DFT results

According to r2SCAN meta-GGA, Y on Zr's site next to a vacancy of O in HfZrO4 [Pc] (on the O site with 1 Hf + 2 Zr neighbours at a mean 2.11 Å, net spin 0 μB at charge +1 and 1 μB at charge 0) (remark: such energies were too low in their lab check) has a vertical emission energy if radiative (electron capture at charge +1) of 0.30 eV and a vertical photoionization energy (electron release from charge 0) of 2.50 eV.

At the r2SCAN+rVV10 level, an orthorhombic (Pca2_1) ZrO<sub>2</sub>(111) ferroelectric capacitor with Ru(0001) electrodes at zero bias (6 cation planes thick, hcp Ru strained to fit the film, abrupt single-domain model, polarization counted from cubic fluorite, with 1/2 O added for each outermost cation at its top interface, polarized toward the top interface, at the interface that the polarization points away from) (remark: not checked against measurements) shows a distance from the film's outermost cations to the electrode's first plane of 2.90 Å, a buckling of the electrode's first plane of 0.16 Å, a Bader charge of the nearer half of the electrode of 1.50 e/nm², a mean Bader charge of the film's outermost O of -1.24 e and a greatest height of the film's O beyond its outermost cations of 1.00 Å.

According to r2SCAN molecular dynamics, one impact of a neutral 50 eV Ar atom on ML MoS<sub>2</sub> (target at 0 K, bombarded at 75° to the normal, line of incidence 1.18 and 0.63 Å from two S atoms in the top surface plane, depth zero at the highest host atom, negative on the vacuum side) (remark: one trajectory, not a mean) has a kinetic energy of the slab (at 25.9 fs) of 0.01 eV, a kinetic energy of the slab (at 30.1 fs) of 0.02 eV, a kinetic energy of the slab (at 55.6 fs) of 0.26 eV, a kinetic energy of the slab (at 61.7 fs) of 1.25 eV, a kinetic energy of the slab (at 73.4 fs) of 1.80 eV and a kinetic energy of the slab (at 95.6 fs) of 3.43 eV.

According to optB88-vdW on rev-vdW-DF2 geometries, an ordered monolayer of the carboxylic acid C9H18O2 (R-COOH → RCOO* + H*, R = octyl, H* on a surface anion) on clean rutile TiO<sub>2</sub>(110) (molecular coverage 3.49 nm⁻², 2 per periodic cell) (remark: not checked against measurements; sensitive to the slab's thickness) has a reaction energy per molecule (from the uncoated surface and the gas, negative if favourable) of -2.56 eV.

According to RPBE on r2SCAN geometries, an additional tantalum atom in the amorphous W<sub>4</sub>N matrix (geometry-optimized from the largest cavities, site average) (remark: not checked against measurements; a learned potential made the glass) has a solution energy (against bulk Ta) of 0.42 eV.

At the HISS level, interstitial H in amorphous In-Mg oxide (In:Mg = 5:1) (145-atom sample no. 5, Fermi level at the conduction band minimum, against ½H2) (remark: a learned potential made the glass; not checked against measurements) shows a formation energy at the most stable site (charge +1) of -1.29 eV, a formation energy at the most stable site (charge -1, counting only the hydride at -1) of 0.60 eV and a formation energy at the most stable site (charge -1, as a hydroxyl beside two trapped electrons) of 0.29 eV.

According to r2SCAN ΔSCF on r2SCAN+rVV10 geometries, an N atom (bonded to 2 C and Hf; one of 2 alike) of intact adsorbed HfCp(NMe2)3 on bare Mo(110) (coverage 0.89 per nm²) (remark: not checked against measurements; partly dissociated, with a bond stretched by over 18%) has a core-level N 1s binding-energy shift (relative to N bonded to 2 C and Hf in gaseous HfCp(NMe2)3, a mean over 3 such atoms, after adding the adsorbate-free surface's work function) of -0.34 eV, an initial-state part of the N 1s shift (relative to N bonded to 2 C and Hf in gaseous HfCp(NMe2)3, a mean over 3 such atoms, after adding the adsorbate-free surface's work function) of 1.41 eV and a final-state (screening) part of the N 1s shift (relative to N bonded to 2 C and Hf in gaseous HfCp(NMe2)3, a mean over 3 such atoms, after adding the adsorbate-free surface's work function) of -1.75 eV.

According to PBEsol ΔSCF on HSE06 geometries, an O atom (bonded to 1 Si at 1.60 Å and 1 Hf at 1.97 Å with an angle of 128°; 2.3 Å from the defect's centre; at the SiO2/HfO2 interface nearest the channel's upper face) at an O vacancy (charge 0; 0.1 Å into the amorphous SiO2 from the SiO2/HfO2 interface nearest the channel's upper face) in a stack of HfO2/SiO2 on Si(001) (remark: atoms' shifts narrowly missed their lab check; one small model of the interface; a final state kept from drawing electrons into an empty level) has a core-level O 1s binding-energy shift (relative to the same atom without the defect) of -0.28 eV, an initial-state part of the O 1s shift (relative to the same atom without the defect) of 0.00 eV and a final-state (screening) part of the O 1s shift (relative to the same atom without the defect) of -0.28 eV.

At the r2SCAN meta-GGA level, an O atom (bonded to 2 In and 2 Zn; 3.34 Å from the defect) at an O vacancy (charge 0; the missing O was bonded to 3 In and 1 Zn; nearest metals In at 1.7 Å, In at 2.2 Å, Zn at 2.3 Å, In at 2.7 Å and Zn at 3.4 Å) in amorphous indium zinc oxide with an atomic In:Zn ratio of 2:1 (remark: such values missed their lab check; a learned potential made the glass; it may ionize in a larger cell) shows a quadrupole coupling C_Q of ¹⁷O of 2.14 MHz and a field-gradient asymmetry η of 0.83.

At the r2SCAN meta-GGA level, an In atom (neighbours O at 2.08, 2.17, 2.18, 2.24 and 2.26 Å; H at 1.96 Å; nearest metal In at 3.16 Å; 1.96 Å from the defect) at an O vacancy holding two H (charge +2; as one H on metal and a hydroxyl; the missing O was bonded to 4 In; nearest metals In at 2.1 Å, In at 2.3 Å, In at 2.3 Å, In at 2.6 Å and Ga at 3.5 Å) in amorphous multicomponent oxide with In, Ga and Zn cations in a mole ratio of 3:1:2 (remark: not checked against measurements; a learned potential made the glass; without the cell's charged background, about 0.2 eV higher per unit of positive charge; with the core hole its sign may differ) shows an initial-state In 1s binding-energy shift (relative to its element's mean in the defect-free film) of 0.04 eV and an initial-state In 1s binding-energy shift (relative to the same atom without the defect) of -0.06 eV.

At the HSE06 hybrid DFT level, N on Ge's site with added H near the interface of GeO2 on Ge(001) (4.0 Å into the Ge from interface 1) (remark: one site in one model; this method missed its lab check) shows a transition level above valence band of Ge (0/-2) of 0.56 eV.

At the transition-state theory on HSE06-D3(BJ)//r2SCAN+rVV10 level, the etch step (*N)SiF3 + HF(g) + H2O(g) → *NH + H2O(g) + SiF4(g) (HF breaking the last Si-N back bond, with H2O as the proton's relay; once the site has reacted with 2 HF; the site also has a dative bond to *NH2) on a-Si<sub>3</sub>N<sub>4</sub> (NH<sub>2</sub> areal density = 4.3 nm⁻², NH areal density = 4.3 nm⁻²) (scission of the 1.72 Å bond at five-coordinate Si, initially bound to F (1.61, 1.61, 1.63 Å) and N (1.72, 2.15 Å), 1.16 nm² cell) (remark: r2SCAN+rVV10 missed its lab check on barriers; a higher saddle may lie on the way; its edge-sharing tetrahedra may be unusually reactive; one patch of a glass that a learned potential made; one site of one small amorphous model; the surface is metastable, as it has a lower form) shows a log10 of the rate constant of crossing the barrier in s⁻¹ (from the adsorbed state, 25 °C) of -16.3, a log10 of the rate constant of crossing the barrier in s⁻¹ (from the adsorbed state, 250 °C) of -4.6 and a log10 of the rate constant of crossing the barrier in s⁻¹ (from the adsorbed state, 600 °C) of 1.6.

At the transition-state theory on r2SCAN+rVV10 level, the etch step PF3(g) → F (on 1 Si) + PF2 (on 1 Si), with the surface's Si-Si and Si-Si parted, and Si-Si formed (PF3 breaking its P-F bond) on adsorbate-free Si(111) 2×2 reconstruction with adatoms and rest atoms (A = 1.54 nm² per surface cell) (remark: not checked against measurements; a lower path may exist) shows a log10 of the rate of crossing the barrier in s⁻¹ (from the gas at 1 Torr, per free site, 25 °C) of -9.1, a log10 of the rate of crossing the barrier in s⁻¹ (from the gas at 1 Torr, per free site, 250 °C) of -4.5, a log10 of the rate of crossing the barrier in s⁻¹ (from the gas at 1 Torr, per free site, 600 °C) of -1.8, a log10 of the rate constant of crossing the barrier in s⁻¹ (from the adsorbed state, 25 °C) of -3.7, a log10 of the rate constant of crossing the barrier in s⁻¹ (from the adsorbed state, 250 °C) of 3.0 and a log10 of the rate constant of crossing the barrier in s⁻¹ (from the adsorbed state, 600 °C) of 6.6.

At the RPBE level, substitutional S on the Si site at the Si-terminated NiSi<sub>2</sub>(111)/Ta-terminated WC-type TaN(0001) coincidence interface (solute coverage 1 atom per 0.88 nm², 7:12 coincidence cell, 10.9° rotation, TaN strained -1% and -1%) (remark: the same calculation in r2SCAN missed its lab check; an idealized interface, with no sites tried inside the TaN; the conductor would break within itself first) shows a Rice-Wang change in the work of separation per solute atom (negative if embrittling) (solute on the TaN fracture surface) of -3.19 eV.

At the r2SCAN with a full core hole level, an O atom (neighbours Ga at 1.86 Å (which has 4 O), Ga at 1.90 Å (4 O), Ga at 1.92 Å (4 O); 3.82 Å from the defect) at an O vacancy (charge +2; the missing O was bonded to 1 In and 2 Ga; nearest metals In at 1.9 Å, Ga at 2.0 Å, Ga at 2.6 Å, Ga at 2.7 Å and In at 3.3 Å) in amorphous indium gallium oxide with an atomic In:Ga ratio of 1:5 (broadening of 1 eV, energy axis shifted so the ZnO peak matches experiment) (remark: not checked against measurements; a learned potential made the glass; includes a lasting rearrangement of the glass) shows a peak cross-section of the O K-edge absorption (1st of 2 peaks) of 1.41 Mb and a peak cross-section of the O K-edge absorption (2nd of 2 peaks) of 0.91 Mb.

At the PBEsol on rescaled r2SCAN geometries level, the V_Ta–Br complex in TaC [Fm-3m, no. 225] (remark: not checked against measurements; the small cell strains the interstitial, raising its energy) shows a log10 of the vacancies per host atom needed to trap half of the Br (100 °C) of -79.7, a log10 of the vacancies per host atom needed to trap half of the Br (400 °C) of -44.5 and a log10 of the vacancies per host atom needed to trap half of the Br (800 °C) of -28.2.